Computed values

## C14H16Cl2N2O6 (P-1)
r2SCAN+rVV10 results
distance to the next valence band: 0.48 eV

## Th2PbC (R-3m)
r²SCAN results
reflectance (450 nm): 45 %
reflectance (550 nm): 51 %
reflectance (633 nm): 54 %
reflectance (650 nm): 54 %